PdSi [Pmmn], at a pressure of 1.5 GPa | r²SCAN (remark: doubtful: it includes the strain energy of another functional's geometry) | enthalpy relative to the Pnma phase 53.71 meV atom⁻¹